DFT results

Task: estimate the r2SCAN result for Si6CSn4Ge (space group P1).
Answer: mean distance from Sn to its 4 nearest neighbours 2.590 Å

Q: What does MACE-MPA-0+D3(BJ) (machine-learned potential) give for GaAlTe3 (space group Cmc21)?
A: The energy of formation is -0.33 eV per atom.

Task: estimate the PBEsol result for KSePS (space group Cc).
Answer: mean electron mass 0.92 electron masses

Task: estimate the PBEsol result for MnFe5 (space group F-43m) (at 5 GPa).
Answer: density of states within about 0.2 eV of the Fermi level 1.009 states/eV per atom, spin polarisation near the Fermi level 17.53 % and largest spin moment on one atom 3.231 μB